Computed values

compound; system; method; remark; result
Si substituting for Ti at the asymmetric 82° grain boundary (-1 3 -2)/(-1 0 1) in C54 TiSi2; lowest arrangement found, 4.97 antisite atoms per nm², with a the shortest axis and c the longest; GGA-PBEsol; not checked against measurements; average segregation energy per antisite atom relative to a substitutional site in bulk TiSi2 (negative if bound) -1.55 eV
S substituting for Si at the coincidence interface of C54 TiSi2(001) with Ti-terminated TiN(111); one solute atom per 1.38 nm², matched at 7:19 surface cells, rotated by 4.2°, TiN strained by -3.1% and -3.6%, with a the shortest axis and c the longest; r²SCAN; "not checked against measurements; an idealized interface, with no sites tried inside the TiN; may not be fully relaxed; the host has moments that may be an artifact; the interface was relaxed in a higher electronic state"; min E_seg vs. substitutional solute in bulk TiSi2 (E_seg < 0: segregation favored) -1.29 eV
substitutional Cl on the Si site at the coherent C54 TiSi2(001)/O-terminated α-quartz SiO2(0001) interface; substituting for Si 1.4 Å from the interface plane, one solute atom per 0.59 nm², matched at 1:1 surface cells, rotated by 0.1°, SiO2 strained by -2.9% and -3.4%, with a the shortest axis and c the longest; r²SCAN; "not checked against measurements; an idealized interface, with no sites tried inside the SiO2"; energy of the segregated solute minus that of the solute on a substitutional site in bulk TiSi2 -1.49 eV
Cl substituting for Si at the coincidence interface of C54 TiSi2(001) with Si-terminated 3C-SiC(111); substituting on the most open Si site, one solute atom per 0.59 nm², matched at 3:7 surface cells, rotated by 10.7°, SiC strained by 1.6% and 1%, with a the shortest axis and c the longest; r²SCAN; "not checked against measurements; an idealized interface, with no sites tried inside the SiC"; energy of the segregated solute minus that of the solute on a substitutional site in bulk TiSi2 -0.74 eV
As substituting for Si at the coincidence interface of C54 TiSi2(001) with bcc Ta(110); substituting on the most open Si site, one solute atom per 1.18 nm², matched at 6:15 surface cells, rotated by 10.7°, Ta strained by 1.6% and 0.2%, with a the shortest axis and c the longest; r²SCAN; "not checked against measurements; an idealized interface, with no sites tried inside the Ta"; energy of the segregated solute minus that of the solute on a substitutional site in bulk TiSi2 -0.36 eV
B substituting for Si at the coincidence interface of C54 TiSi2(001) with Ta-terminated WC-type TaN(0001); substituting for Si 1.8 Å from the interface plane, one solute atom per 1.38 nm², matched at 7:19 surface cells, rotated by 4.2°, TaN strained by -1.2% and -1.8%, with a the shortest axis and c the longest; r²SCAN; "not checked against measurements; an idealized interface, with no sites tried inside the TaN; the host has moments that may be an artifact; the solute relaxes over 1 Å off that site"; energy of the segregated solute minus that of the solute on a substitutional site in bulk TiSi2 -0.87 eV
Cl substituting for Ti at the metastable form of the coincidence interface of C54 TiSi2(001) with N-terminated wurtzite AlN(000-1); one solute atom per 0.79 nm², matched at 4:9 surface cells, rotated by 0.1°, AlN strained by 2.5% and 1.9%, with a the shortest axis and c the longest; RPBE; "not checked against measurements; an idealized interface, with no sites tried inside the AlN; the clean interface may be only metastable"; min E_seg vs. substitutional solute in bulk TiSi2 (E_seg < 0: segregation favored) -4.09 eV
S substituting for Si at the coincidence interface of C54 TiSi2(001) with two sheets of graphene; one solute atom per 0.59 nm², matched at 1:4 surface cells, rotated by 0.1°, graphene strained by -2.8% and -3.4%, with a the shortest axis and c the longest; RPBE+D4; "not checked against measurements; an idealized interface, with no sites tried inside the graphene"; min E_seg vs. substitutional solute in bulk TiSi2 (E_seg < 0: segregation favored) -1.38 eV